Computed values

- Hg₂Sn₃Se₈ [C2/m, no. 12]: r²SCAN+rVV10 formation energy per atom -0.4 eV atom⁻¹
- NiAs-type MgTe, substitutional arsenic on the tellurium site (As_Te): r²SCAN+rVV10, against HSE06's band edges acceptor transition level relative to the valence band maximum 0.15 eV, deepest defect level measured from the nearest band edge 0.15 eV, defect emission peak energy 0.93 eV, classical carrier capture barrier ΔE_b 0.50 eV
- LiCr2B6 [P6/mmm]: DFT (PBEsol) shear modulus 213 GPa, E 486 GPa
- Ga₂BiAs [I-42d, no. 122]: r²SCAN+rVV10 elongation of the equilibrium crystal shape 1.04, flatness of the crystal's equilibrium form 1, area fraction of the dominant facet family in the Wulff shape 51 %, weighted surface energy of the Wulff shape 0.661 J/m2, ΔE_f (5 nm particle) -0.048 eV atom⁻¹, sphericity of the equilibrium crystal shape 0.95
- Ba₃SrCa₂W₂O₁₂(110) slab [P1, no. 1]: DFT (r2SCAN) γ_surf 1.2 J/m2
- Rb2HgSnSe4 [I-42m]: hybrid DFT (HSE06) calculated direct band gap 2.44 eV
- BiSb₂₄As₇S₄₈ [Cm, no. 8]: DFT (r2SCAN) calculated energy gap including spin-orbit interaction 1.16 eV
- TbH₂Br [R-3m, no. 166]: rev-vdW-DF2 mean atomic volume 16 Å³/atom